First-principles data

* trigonal Hg<sub>3</sub>ZnSeSTe<sub>2</sub> (P3m1, No. 156), 1 + 1 superlattice: Stillinger-Weber (force field) volume 28.6 Å^3/atom